Calculated properties

We ran transition-state theory on rev-vdW-DF2//r2SCAN+rVV10 on MoCl5 adsorbed on a full inhibitor layer of acetic acid (bound by AcOH + OH* → C2H3O2* + H2O; 3.4 per nm²) on amorphous SiO2 surface with an OH density of 4.1 nm⁻² (surface cell area 1.45 nm²) (remark: not checked against measurements; one patch of a glass that a learned potential made; the slab has a lower form; with estimated vibrations) and found that its Arrhenius activation energy of molecular desorption (400 °C) is 0.93 eV, its log10 of the rate constant of molecular desorption in s⁻¹ (250 °C) is 8.5, its log10 of the rate constant of molecular desorption in s⁻¹ (400 °C) is 10.6 and its log10 of the rate constant of molecular desorption in s⁻¹ (550 °C) is 11.8.
When (cyclopentadienyl)tris(dimethylamido)hafnium adsorbed on a full inhibitor layer of diethyl sulfide (bound by Et2S → C2H5S* + C2H5*; 2.7 per nm²) on bare (110) face of tungsten (surface cell area 1.48 nm²) is calculated with transition-state theory on optB88-vdW//r2SCAN+rVV10 (remark: not checked against measurements; with estimated vibrations), the Arrhenius activation energy of molecular desorption (250 °C) is 0.82 eV, the log10 of the rate constant of molecular desorption in s⁻¹ (150 °C) is 9.3, the log10 of the rate constant of molecular desorption in s⁻¹ (250 °C) is 11.2 and the log10 of the rate constant of molecular desorption in s⁻¹ (350 °C) is 12.4.
We ran transition-state theory on r2SCAN+rVV10 on WCl5 adsorbed on a full inhibitor layer of acetic acid (bound by AcOH + OH* → C2H3O2* + H2O; 5.4 per nm²) on amorphous Al2O3 surface with an OH density of 7.2 nm⁻² (surface cell area 1.11 nm²) (remark: not checked against measurements; one patch of a glass that a learned potential made; the reference layer relaxed to a lower form; the slab has a lower form; with estimated vibrations) and found that its Arrhenius activation energy of molecular desorption (400 °C) is 1.28 eV, its log10 of the prefactor of molecular desorption in s⁻¹ (400 °C) is 18.1, its log10 of the rate constant of molecular desorption in s⁻¹ (250 °C) is 5.7, its log10 of the rate constant of molecular desorption in s⁻¹ (400 °C) is 8.5 and its log10 of the rate constant of molecular desorption in s⁻¹ (550 °C) is 10.2.
When dicarbonyl(cyclopentadienyl)cobalt adsorbed on a full inhibitor layer of acetylacetone (enol) (bound by Hacac → C5H7O2* + ½ H2; 2.5 per nm²), less one molecule per cell, on bare Ru(0001) (1.57 nm² cell) is calculated with transition-state theory on rev-vdW-DF2//r2SCAN+rVV10 (remark: not checked against measurements; with estimated vibrations), the Arrhenius activation energy of molecular desorption (250 °C) is 0.57 eV, the log10 of the rate constant of molecular desorption in s⁻¹ (150 °C) is 10.3, the log10 of the rate constant of molecular desorption in s⁻¹ (250 °C) is 11.7 and the log10 of the rate constant of molecular desorption in s⁻¹ (350 °C) is 12.5.
We ran transition-state theory on optB88-vdW//r2SCAN+rVV10 on TiCl4 adsorbed on pristine (100) surface of TiN (surface cell area 1.16 nm²) (remark: not checked against measurements) and found that its Arrhenius activation energy of molecular desorption (250 °C) is 3.90 eV, its log10 of the rate constant of molecular desorption in s⁻¹ (150 °C) is -27.9, its log10 of the rate constant of molecular desorption in s⁻¹ (250 °C) is -19.0, its log10 of the rate constant of molecular desorption in s⁻¹ (350 °C) is -13.0 and its log10 of the rate constant of molecular desorption in s⁻¹ (450 °C) is -8.7.
When HfI4 adsorbed on a full inhibitor layer of butanethiol (bound by BuSH → C4H9S* + ½ H2; 6.1 per nm²), less one molecule per cell, on bare (111) face of copper (surface cell area 1.48 nm²) is calculated with transition-state theory on r2SCAN+rVV10 (remark: not checked against measurements; with estimated vibrations), the Arrhenius activation energy of molecular desorption (250 °C) is 0.54 eV, the log10 of the prefactor of molecular desorption in s⁻¹ (250 °C) is 17.8, the log10 of the rate constant of molecular desorption in s⁻¹ (150 °C) is 11.3 and the log10 of the rate constant of molecular desorption in s⁻¹ (250 °C) is 12.6.
We ran transition-state theory on ωB97M-V//r2SCAN+rVV10 on tetrakis(dimethylamido)hafnium adsorbed on a full inhibitor layer of pyrrole (bound by pyrrole + OH* → C4H4N* + H2O; 3.3 per nm²) on amorphous HfO2 surface with an OH density of 6.7 nm⁻² (surface cell area 1.19 nm²) (remark: not checked against measurements; one patch of a glass that a learned potential made; with estimated vibrations) and found that its Arrhenius activation energy of molecular desorption (250 °C) is 1.02 eV, its log10 of the rate constant of molecular desorption in s⁻¹ (150 °C) is 7.0, its log10 of the rate constant of molecular desorption in s⁻¹ (250 °C) is 9.3 and its log10 of the rate constant of molecular desorption in s⁻¹ (350 °C) is 10.9.
We ran transition-state theory on HSE06-D3(BJ)//r2SCAN+rVV10 on bis(cyclopentadienyl)dimethylhafnium adsorbed on a full inhibitor layer of butanal (bound by butanal → C4H8O*; 0.9 per nm²) on amorphous Si3N4 with surface densities of 4.3 NH2 and 4.3 NH per nm² (surface cell area 1.16 nm²) (remark: not checked against measurements; one patch of a glass that a learned potential made; the slab has a lower form; with estimated vibrations) and found that its Arrhenius activation energy of molecular desorption (250 °C) is 0.87 eV, its log10 of the rate constant of molecular desorption in s⁻¹ (150 °C) is 7.3, its log10 of the rate constant of molecular desorption in s⁻¹ (250 °C) is 9.4 and its log10 of the rate constant of molecular desorption in s⁻¹ (350 °C) is 10.7.
We ran transition-state theory on r2SCAN+rVV10 on tetrakis(ethylmethylamido)hafnium adsorbed on (0001) surface of wurtzite CoO bearing 5.7 bridging OH groups per square nanometre, representing cobalt native oxide (surface cell area 1.40 nm²) (remark: not checked against measurements; includes a rearrangement of the surface) and found that its Arrhenius activation energy of molecular desorption (250 °C) is 2.37 eV, its log10 of the prefactor of molecular desorption in s⁻¹ (250 °C) is 23.9, its log10 of the rate constant of molecular desorption in s⁻¹ (150 °C) is -4.3, its log10 of the rate constant of molecular desorption in s⁻¹ (250 °C) is 1.1, its log10 of the rate constant of molecular desorption in s⁻¹ (350 °C) is 4.8 and its log10 of the rate constant of molecular desorption in s⁻¹ (450 °C) is 7.4.
When MoO2Cl2 adsorbed on a full inhibitor layer of acetylacetone (enol) (bound by Hacac → C5H7O2* + ½ H2; 3.3 per nm²), less one molecule per cell, on bare (110) face of molybdenum (surface cell area 1.54 nm²) is calculated with transition-state theory on r2SCAN+rVV10 (remark: not checked against measurements; with estimated vibrations), the Arrhenius activation energy of molecular desorption (400 °C) is 3.18 eV, the log10 of the prefactor of molecular desorption in s⁻¹ (400 °C) is 18.2, the log10 of the rate constant of molecular desorption in s⁻¹ (250 °C) is -12.5, the log10 of the rate constant of molecular desorption in s⁻¹ (400 °C) is -5.7 and the log10 of the rate constant of molecular desorption in s⁻¹ (550 °C) is -1.3.